formula	space group	functional	result
BaSr3Mo4O12	P4/nmm, tetragonal	r²SCAN+U	electric field gradient V_zz at Ba -2.31 ×10²¹ V/m²; Ba-site field-gradient asymmetry parameter 0.00; abs(C_Q) for Ba 13.2 MHz; frequency of the uppermost Ba NQR line 6.60 MHz
LiTl2AsBr6	R-3	r²SCAN+rVV10	electric field gradient V_zz at Li 0.007 ×10²¹ V/m²; Li-site field-gradient asymmetry parameter 0.00; abs(C_Q) for Li 0.0070 MHz; frequency of the uppermost Li NQR line 0.0035 MHz; electric field gradient V_zz at Tl 5.87 ×10²¹ V/m²; Tl-site field-gradient asymmetry parameter 0.00
W3Mo	P4/mmm	DFT-r2SCAN	electric field gradient V_zz at Mo 0.28 ×10²¹ V/m²; Mo-site field-gradient asymmetry parameter 0.00; abs(C_Q) for Mo 0.148 MHz; frequency of the uppermost Mo NQR line 0.044 MHz
Fr2YbCl4	I4/mmm, tetragonal	r²SCAN+rVV10	electric field gradient V_zz at Fr -3.81 ×10²¹ V/m²; Fr-site field-gradient asymmetry parameter 0.00
Ca2Ni2GaC	Immm, orthorhombic	DFT-r2SCAN	electric field gradient V_zz at Ca 2.81 ×10²¹ V/m²; Ca-site field-gradient asymmetry parameter 0.43; abs(C_Q) for Ca 2.77 MHz; frequency of the uppermost Ca NQR line 0.583 MHz; electric field gradient V_zz at Ni -3.88 ×10²¹ V/m²; Ni-site field-gradient asymmetry parameter 0.25
Sr3LaIr8	R3m, rhombohedral	DFT-r2SCAN	electric field gradient V_zz at La 0.37 ×10²¹ V/m²; La-site field-gradient asymmetry parameter 0.00; abs(C_Q) for La 1.85 MHz; frequency of the uppermost La NQR line 0.397 MHz
NiIr2Zn3	Cmmm	DFT-r2SCAN	electric field gradient V_zz at Ni 1.14 ×10²¹ V/m²; Ni-site field-gradient asymmetry parameter 0.87; abs(C_Q) for Ni 4.48 MHz; frequency of the uppermost Ni NQR line 2.51 MHz
Tl2HfBr2Cl4	C2/m, monoclinic	r²SCAN+rVV10	electric field gradient V_zz at Tl 3.28 ×10²¹ V/m²; Tl-site field-gradient asymmetry parameter 0.34; electric field gradient V_zz at Hf 12.4 ×10²¹ V/m²; Hf-site field-gradient asymmetry parameter 0.08; abs(C_Q) for Hf 1007 MHz; frequency of the uppermost Hf NQR line 216 MHz
YNiIn6	P4/mmm, tetragonal	DFT-r2SCAN	electric field gradient V_zz at Y 5.56 ×10²¹ V/m²; Y-site field-gradient asymmetry parameter 0.00; electric field gradient V_zz at Ni 0.61 ×10²¹ V/m²; Ni-site field-gradient asymmetry parameter 0.00; abs(C_Q) for Ni 2.38 MHz; frequency of the uppermost Ni NQR line 1.19 MHz
Y2Ni	Pnma	DFT-r2SCAN	electric field gradient V_zz at Ni 4.74 ×10²¹ V/m²; Ni-site field-gradient asymmetry parameter 0.07; abs(C_Q) for Ni 18.6 MHz; frequency of the uppermost Ni NQR line 9.30 MHz
ZrTiSn	I4/mmm, tetragonal	DFT-r2SCAN	electric field gradient V_zz at Zr -4.86 ×10²¹ V/m²; Zr-site field-gradient asymmetry parameter 0.00; abs(C_Q) for Zr 20.7 MHz; frequency of the uppermost Zr NQR line 6.21 MHz; electric field gradient V_zz at Ti 0.96 ×10²¹ V/m²; Ti-site field-gradient asymmetry parameter 0.36
LaPt2SnSi	P4/nmm	DFT-r2SCAN	electric field gradient V_zz at La 7.64 ×10²¹ V/m²; La-site field-gradient asymmetry parameter 0.00; abs(C_Q) for La 38.1 MHz; frequency of the uppermost La NQR line 8.16 MHz; electric field gradient V_zz at Sn -13.3 ×10²¹ V/m²; Sn-site field-gradient asymmetry parameter 0.00
Pt7InGe2Bi2	I4/mmm	DFT-r2SCAN	electric field gradient V_zz at In 0.84 ×10²¹ V/m²; In-site field-gradient asymmetry parameter 0.00; abs(C_Q) for In 15.7 MHz; frequency of the uppermost In NQR line 2.62 MHz; electric field gradient V_zz at Ge -9.05 ×10²¹ V/m²; Ge-site field-gradient asymmetry parameter 0.00
Mo2CrB2	Immm, orthorhombic	DFT-r2SCAN	electric field gradient V_zz at Mo -2.77 ×10²¹ V/m²; Mo-site field-gradient asymmetry parameter 0.11; abs(C_Q) for Mo 1.47 MHz; frequency of the uppermost Mo NQR line 0.441 MHz; electric field gradient V_zz at Cr 2.74 ×10²¹ V/m²; Cr-site field-gradient asymmetry parameter 0.58
CsAcTiO4	P2_1/m, monoclinic	DFT-r2SCAN	electric field gradient V_zz at Cs 4.84 ×10²¹ V/m²; Cs-site field-gradient asymmetry parameter 0.67; abs(C_Q) for Cs 0.401 MHz; frequency of the uppermost Cs NQR line 0.082 MHz; electric field gradient V_zz at Ac 24.6 ×10²¹ V/m²; Ac-site field-gradient asymmetry parameter 0.80
ZrNb2Ge2	P4/mbm, tetragonal	DFT-r2SCAN	electric field gradient V_zz at Zr -5.00 ×10²¹ V/m²; Zr-site field-gradient asymmetry parameter 0.00; abs(C_Q) for Zr 21.3 MHz; frequency of the uppermost Zr NQR line 6.38 MHz; electric field gradient V_zz at Nb -2.17 ×10²¹ V/m²; Nb-site field-gradient asymmetry parameter 0.25
TiVMoMn	P4mm	DFT-r2SCAN	electric field gradient V_zz at Ti 0.25 ×10²¹ V/m²; Ti-site field-gradient asymmetry parameter 0.00; abs(C_Q) for Ti 1.52 MHz; frequency of the uppermost Ti NQR line 0.326 MHz; electric field gradient V_zz at V 0.11 ×10²¹ V/m²; V-site field-gradient asymmetry parameter 0.00
PdSnTe3	C2/m	r²SCAN+rVV10	electric field gradient V_zz at Sn -0.87 ×10²¹ V/m²; Sn-site field-gradient asymmetry parameter 0.09
Ti4W2C3P3	C2/c, monoclinic	DFT-r2SCAN	electric field gradient V_zz at W 5.46 ×10²¹ V/m²; W-site field-gradient asymmetry parameter 0.67
Ba2Cu4GaGe3	P-4m2	DFT-r2SCAN	electric field gradient V_zz at Ba 2.16 ×10²¹ V/m²; Ba-site field-gradient asymmetry parameter 0.62; abs(C_Q) for Ba 12.3 MHz; frequency of the uppermost Ba NQR line 6.53 MHz; electric field gradient V_zz at Ga -5.89 ×10²¹ V/m²; Ga-site field-gradient asymmetry parameter 0.00
TlCoFe2Cl8	P-1, triclinic	r²SCAN+U+rVV10	electric field gradient V_zz at Tl -10.2 ×10²¹ V/m²; Tl-site field-gradient asymmetry parameter 0.31; electric field gradient V_zz at Co 8.38 ×10²¹ V/m²; Co-site field-gradient asymmetry parameter 0.28; abs(C_Q) for Co 85.1 MHz; frequency of the uppermost Co NQR line 18.1 MHz
Ba2Ag3Zn4Al	P-4m2, tetragonal	DFT-r2SCAN	electric field gradient V_zz at Ba -1.02 ×10²¹ V/m²; Ba-site field-gradient asymmetry parameter 0.26; abs(C_Q) for Ba 5.83 MHz; frequency of the uppermost Ba NQR line 2.95 MHz; electric field gradient V_zz at Al -1.09 ×10²¹ V/m²; Al-site field-gradient asymmetry parameter 0.00
LiGe	I4_1/a, tetragonal	DFT-r2SCAN	electric field gradient V_zz at Li -0.06 ×10²¹ V/m²; Li-site field-gradient asymmetry parameter 0.46; abs(C_Q) for Li 0.055 MHz; frequency of the uppermost Li NQR line 0.028 MHz; electric field gradient V_zz at Ge -10.3 ×10²¹ V/m²; Ge-site field-gradient asymmetry parameter 0.12
Na2ZnGe	Cmcm, orthorhombic	DFT-r2SCAN	electric field gradient V_zz at Na -0.53 ×10²¹ V/m²; Na-site field-gradient asymmetry parameter 0.75; abs(C_Q) for Na 1.34 MHz; frequency of the uppermost Na NQR line 0.728 MHz; electric field gradient V_zz at Zn -13.3 ×10²¹ V/m²; Zn-site field-gradient asymmetry parameter 0.03
Zr6C2N	P-31m	DFT-r2SCAN	electric field gradient V_zz at N -0.02 ×10²¹ V/m²
CaCoAs	P4/nmm	DFT-r2SCAN	electric field gradient V_zz at Ca 0.85 ×10²¹ V/m²; Ca-site field-gradient asymmetry parameter 0.71; abs(C_Q) for Ca 0.842 MHz; frequency of the uppermost Ca NQR line 0.171 MHz; electric field gradient V_zz at Co 5.88 ×10²¹ V/m²; Co-site field-gradient asymmetry parameter 0.50
Ag3Bi3TiSe8	R-3m	r²SCAN+rVV10	electric field gradient V_zz at Ti -0.171 ×10²¹ V/m²; Ti-site field-gradient asymmetry parameter 0.00; abs(C_Q) for Ti 1.02 MHz; frequency of the uppermost Ti NQR line 0.218 MHz
AuInS2	Pccm, orthorhombic	r²SCAN+rVV10	electric field gradient V_zz at In -7.24 ×10²¹ V/m²; In-site field-gradient asymmetry parameter 0.67; abs(C_Q) for In 135 MHz; frequency of the uppermost In NQR line 21.7 MHz; electric field gradient V_zz at S -4.30 ×10²¹ V/m²; S-site field-gradient asymmetry parameter 0.29
C11H14N3O5P	P-1	r²SCAN+rVV10	electric field gradient V_zz at P -6.44 ×10²¹ V/m²; P-site field-gradient asymmetry parameter 0.83
La2YCo2	C2/c, monoclinic	DFT-r2SCAN	electric field gradient V_zz at Co 5.41 ×10²¹ V/m²; Co-site field-gradient asymmetry parameter 0.53; abs(C_Q) for Co 55.0 MHz; frequency of the uppermost Co NQR line 11.4 MHz
C11H18N2Sn	P-1, triclinic	r²SCAN+rVV10	electric field gradient V_zz at Sn 20.8 ×10²¹ V/m²; Sn-site field-gradient asymmetry parameter 0.71
Ti12CuIn3	P4/mmm, tetragonal	DFT-r2SCAN	electric field gradient V_zz at Cu -0.76 ×10²¹ V/m²; Cu-site field-gradient asymmetry parameter 0.00; abs(C_Q) for Cu 4.04 MHz; frequency of the uppermost Cu NQR line 2.02 MHz